Simulation summary

When the P_Al substitutional defect at the RuAl(110)/Ti(0001) coincidence-lattice interface (most stable solute site, one solute atom every 1.26 nm², 10:18 match of surface cells, rotated 5.3°, Ti strained -2.2% and -4.2% in-plane) is calculated with r²SCAN (remark: an idealized interface, with no sites tried inside the Ti), the d_min(P-Ru) at the P solute is 2.34 Å, the d_min(P-Ti) at the P solute is 2.62 Å, the d_min(P-Al) at the P solute is 2.91 Å and the Voronoi volume of the P solute is 12.7 Å3.